Calculated properties

Crystal	Space group	System	Functional	Remark	Result	expt.
Sc$_{4}$TiIn$_{5}$ intermetallic	P4/mmm	(110)-oriented surface, 4.4 Å thin film	PBEsol+DMFT	-	largest local d moment surviving at long times in the paramagnet 0.895 μB; largest instantaneous d-shell magnetic moment 1.829 μB; mass enhancement factor 1.526	-
sodium mercury bismuth fluoride (NaHgBiF$_{6}$)	P3	$\mathrm{V_{F}}^{0}$ defect (next to 1 Bi, 8 F, 2 Hg and 1 Na), 27-atom simulation cell	WC	-	calculated widest band gap in the vicinity of the Fermi level 2.362 eV; calculated ε(lowest unoccupied) − ε(highest occupied) 0.205 eV	-
Ge$_{2}$Sb$_{4}$SeTe$_{7}$	Pm	-	HSE06	-	calculated widest band gap in the vicinity of the Fermi level 0.231 eV; calculated ε(lowest unoccupied) − ε(highest occupied) 0.231 eV	-
Y$_{3}$RhIn$_{2}$Al$_{3}$ intermetallic	P$\bar{6}$2m	(10$\bar{1}$0)-oriented surface, 12.3 Å thin film	r²SCAN+SOC	-	surface energy per unit area 1.24 J/m^2	-
Al$_{2}$AsSb	C2/m	$\mathrm{Ge_{Sb}}$ defect, site fraction 1/18	HSE12s	-	electronic density of states near the Fermi level (within about 0.4 eV) 0.314 states/eV per atom	-
Fe$_{2}$Pd$_{8}$Ag intermetallic	C2/m	-	EAM (force field)	-	volume 14.4 Å3/atom	-
barium vanadium tin fluoride (BaVSn$_{2}$F$_{8}$)	P$\bar{1}$	-	vdW-DF2	doubtful: it includes the strain energy of another functional's geometry	formation enthalpy -3.06 eV atom⁻¹	-
chalcopyrite silver indium selenide	I$\bar{4}$2d	$\mathrm{Bi_{Ag}}$ defect, site fraction 1/8	PET-OMat-S (machine-learned potential)	-	energy of substitution 1.32 eV	-
vanadium zinc nitride (V$_{2}$ZnN)	P6$_{3}$/mmc	(10$\bar{1}$0)-oriented surface, 7.4 Å thin film	HSE06	doubtful: it includes the strain energy of another functional's geometry	surface energy per unit area 2.65 J/m^2	-
CaLa$_{3}$Pt$_{2}$ intermetallic	Pmc2$_{1}$	(110)-oriented surface, 8.6 Å thin film	vdW-DF-cx	doubtful: it includes the strain energy of another functional's geometry	surface energy per unit area 1.20 J/m^2	-
scandium iridium cobalt boride (ScIrCoB$_{2}$)	I$\bar{4}$m2	$\mathrm{V_{Ir}}^{0}$ defect, 25-atom simulation cell	HSE06	doubtful: the average over energy may be far from the value at the Fermi level itself, and can even change the other way	electronic density of states near the Fermi level (within about 0.4 eV) 0.326 states/eV per atom	-
3C-silicon carbide	F$\bar{4}$3m	$\mathrm{Au_{Si}}$ defect, site fraction 1/27	HSE12s	doubtful: the moment doesn't fit the electron count, so bands are partly filled on this k-mesh	calculated widest band gap in the vicinity of the Fermi level 0.542 eV; calculated ε(lowest unoccupied) − ε(highest occupied) 0.000 eV; net spin magnetization integrated over the cell 1.25 μB; largest local spin magnetic moment μ$_{spin}$ 0.150 μB	undoped SiC (3C, F-43m): band gap = 2.39 eV (298 K)
Sr$_{2}$Ni$_{2}$As$_{2}$N	P$\bar{1}$	-	WC	-	electronic density of states near the Fermi level (within about 0.4 eV) 0.629 states/eV per atom	-
Ge$_{3}$Si$_{7}$C$_{2}$	Cm	$\mathrm{V_{Ge}}^{0}$ defect (next to 4 Si), 36-atom simulation cell	GFN1-xTB (tight binding)	-	electronic density of states near the Fermi level (within about 0.4 eV) 0.173 states/eV per atom	-
InGa$_{5}$N$_{5}$As	Cm	$\mathrm{Cu_{i}}^{0}$ defect, 36-atom simulation cell, with respect to the elemental phases	SG4	doubtful: it includes the strain energy of another functional's geometry	formation enthalpy 2.24 eV	-
Mo$_{3}$Al$_{8}$ intermetallic	C2/m	(100)-oriented surface, 9.0 Å thin film	HSEsol	-	electronic density of states near the Fermi level (within about 0.2 eV) 0.349 states/eV per atom	-
lanthanum yttrium phosphide (LaYP$_{2}$)	R$\bar{3}$m	-	MACE-MPA-0 (machine-learned potential)	-	wavenumber of the lowest-lying optical phonon at the Brillouin zone centre (negative if imaginary) 108.8 cm-1	-
tin platinum selenide (SnPtSe$_{4}$)	P$\bar{3}$m1	$\mathrm{V_{Sn}}^{0}$ defect, 24-atom simulation cell, with respect to the elemental phases	rev-vdW-DF2	-	formation enthalpy 2.91 eV	-
Cu8Al3	C2/m	-	SevenNet-0 (machine-learned potential)	-	formation enthalpy -0.21 eV atom⁻¹	-
ZrV$_{4}$W intermetallic	F$\bar{4}$3m	-	revTPSS	-	electronic density of states near the Fermi level (within about 0.4 eV) 1.315 states/eV per atom	-
Mg$_{6}$ZnIn$_{2}$ intermetallic	P$\bar{6}$2m	$\mathrm{Cu_{Mg}}$ defect (12-fold site), site fraction 1/18	r²SCAN+SOC	doubtful: it includes the strain energy of another functional's geometry	energy of substitution 0.50 eV	-
barium lanthanum telluride (BaLa$_{3}$Te$_{4}$)	Cmmm	-	SevenNet-l3i5 (machine-learned potential)	-	volume 36.9 Å3/atom	-
hafnium copper silicide (HfCuSi$_{2}$)	P4/nmm	(100)-oriented surface, 3.7 Å thin film	PBEsol	-	surface energy per unit area 1.82 J/m^2	-
CV$_{2}$	P$\bar{3}$m1	$\mathrm{Cl_{C}}$ defect, site fraction 1/9	PBEsol	doubtful	energy of substitution 2.46 eV	-